formula	symmetry	case	functional	result
Mg10TlIn	C2	-3.6% biaxial strain in the (001) plane	r2SCAN	longest In–neighbour distance in the first coordination sphere 3.291 Å; strain component in the direction normal to (001) 4.528 %
Sc2AlIn3N6	P1	at 5 GPa	PBE	longest In–neighbour distance in the first coordination sphere 2.195 Å; relative change in volume ΔV/V0 -3.353 %
YIn2Ga9N12	P1	+1.5% biaxial strain in the (010) plane	PBE	longest In–neighbour distance in the first coordination sphere 2.208 Å; strain component in the direction normal to (010) -1.082 %
ScCu2InO4	C2/m	+1.5% uniaxial strain along [001]	r2SCAN	longest In–neighbour distance in the first coordination sphere 2.214 Å; mean transverse strain ε_trans -0.360 %